amorphous-phase InGaZnO4, Ga atom (bonded to 5 O; to 4 O without the defect; 2.49 Å from the defect) at interstitial H (charge -1; as a hydroxyl; nearest metals Ga at 2.2 Å, Ga at 2.5 Å, Ga at 2.7 Å, Zn at 2.8 Å and In at 3.0 Å); r2SCAN meta-GGA (remark: not checked against measurements; a learned potential made the glass; metals trap two of the electrons, and in HSE06 such forms are almost never as stable as charge +1; includes a lasting rearrangement of the glass; without the cell's charged background, about 0.2 eV higher per unit of positive charge; with the core hole its sign may differ); Ga 1s binding energy shift in the initial-state approximation, relative to the Ga mean in the pristine film: -0.40 eV; Ga 1s binding energy shift in the initial-state approximation, relative to the same atom without the defect: -0.12 eV
amorphous-phase Ga2O3, Ga atom (neighbours O at 1.85, 1.92, 1.96, 2.04, 2.09 and 2.10 Å; nearest metal Ga at 2.82 Å; 3.77 Å from the defect) at an O vacancy (charge +2; the missing O was bonded to 3 Ga; nearest metals Ga at 1.9 Å, Ga at 2.1 Å, Ga at 2.3 Å, Ga at 3.0 Å and Ga at 3.1 Å); r2SCAN meta-GGA (remark: not checked against measurements; a learned potential made the glass; includes a lasting rearrangement of the glass; without the cell's charged background, about 0.2 eV higher per unit of positive charge; with the core hole its sign may differ); Ga 1s binding energy shift in the initial-state approximation, relative to the Ga mean in the pristine film: -0.83 eV; Ga 1s binding energy shift in the initial-state approximation, relative to the same atom without the defect: -0.48 eV
amorphous In-Ga oxide (In:Ga = 1:1), Ga atom (bonded to 4 O; 3.24 Å from the defect) at interstitial H (charge -1; as H on metal; nearest metals Ga at 1.6 Å, Ga at 2.5 Å, Ga at 2.5 Å, In at 2.9 Å and Ga at 3.2 Å); r2SCAN meta-GGA (remark: not checked against measurements; a learned potential made the glass; usually not the lowest form at this charge; without the cell's charged background, about 0.2 eV higher per unit of positive charge; with the core hole its sign may differ); Ga 1s binding energy shift in the initial-state approximation, relative to the Ga mean in the pristine film: 0.07 eV; Ga 1s binding energy shift in the initial-state approximation, relative to the same atom without the defect: 0.13 eV
amorphous In-Ga-Zn oxide (In:Ga:Zn = 1:3:2), Ga atom (bonded to 4 O; 2.84 Å from the defect) at interstitial H (charge -1; as H on metal; nearest metals Zn at 1.7 Å, Zn at 1.7 Å, Ga at 2.8 Å, Ga at 3.0 Å and Ga at 3.4 Å); r2SCAN meta-GGA (remark: not checked against measurements; a learned potential made the glass; usually not the lowest form at this charge; without the cell's charged background, about 0.2 eV higher per unit of positive charge; with the core hole its sign may differ); Ga 1s binding energy shift in the initial-state approximation, relative to the Ga mean in the pristine film: -0.04 eV; Ga 1s binding energy shift in the initial-state approximation, relative to the same atom without the defect: -0.10 eV